Simulation summary

* Ni2Ti3Si3 (space group Cmcm, No. 63): vdW-DF2 density of states within about 0.4 eV of the Fermi level 0.674 states/eV per atom
* tungsten diarsenide (space group C2/m, No. 12): r²SCAN+SOC density of states within about 0.4 eV of the Fermi level 0.373 states/eV per atom
* InAg2Rh (space group P4/mmm, No. 123), neutral indium-on-rhodium antisite defect, vs. pure elements, 32 atoms/cell: DFT-r2SCAN formation energy 1.59 eV
* KNbO3 (space group Fd-3m): DFT-HSE06 lattice constant a 10.56 Å